Calculations on Hf$_{2}$ZrNi$_{4}$Si$_{4}$ (Immm) with DFT (PBEsol) yield a bulk modulus of 189 GPa.

Calculations on CaSi7N10 (Pc) with r2SCAN meta-GGA yield a volume of 11.8 Å³ per atom.

Calculations on YFe$_{4}$Ge$_{2}$ (Pnnm) with r2SCAN+rVV10 yield an elongation of the equilibrium shape of 1.08, a flatness of the equilibrium shape of 1.01, a share of the equilibrium shape on its main form of face of 24 %, a mean surface energy of the equilibrium shape of 1.969 J/m², a formation energy of a 5 nm particle of -0.085 eV per atom and a sphericity of the equilibrium shape of 0.97.

With r2SCAN meta-GGA, we obtain for the (10-12) surface of Mg2ZrIr3 (P-3m1) a surface energy of 2.11 J/m².

With RPBE, we obtain for TiFe$_{14}$Al(001) surface (Cmmm) an adsorption energy of O by RPBE of -1.057 eV.

With r2SCANh, we obtain for Zn$_{15}$TlSi$_{16}$As$_{16}$P$_{16}$ (C2) a magnetic moment of 0.00 μB per atom.

Calculations on KTaO$_{3}$ (Pm$\bar{3}$m) with r2SCAN meta-GGA yield a bulk modulus of 211 GPa. As measured, it has a bulk modulus of 230 GPa.

With r2SCAN meta-GGA, we obtain for V$_{2}$MnCo$_{3}$Ga$_{2}$ (Pn$\bar{3}$m) a shear modulus of 107 GPa and a Young's modulus of 267 GPa.